Computed values

Formula & Symmetry & Theory & Result \\
\hline
NaAm$_{3}$Ti$_{2}$Sb$_{2}$O$_{14}$ & C2/m, #12 & DFT (r2SCAN) & electron density of states mass 4.6 m_e; effective density of conduction states at 300 K 2.4e+20 per cm³; distance to the next conduction band of its spin 0.01 eV; distance to the conduction bottom of the other spin 0.19 eV; hole mass 5.0 m_e; hole density of states mass 3.2 m_e \\
Li$_{5}$HF$_{4}$ & R$\bar{3}$m, #166 & DFT (r2SCAN) & electron density of states mass 3.1 m_e; effective density of conduction states at 300 K 1.4e+20 per cm³; distance to the next conduction band 2.69 eV; hole mass 1.6 m_e; hole density of states mass 4.0 m_e; effective density of valence states at 300 K 2e+20 per cm³ \\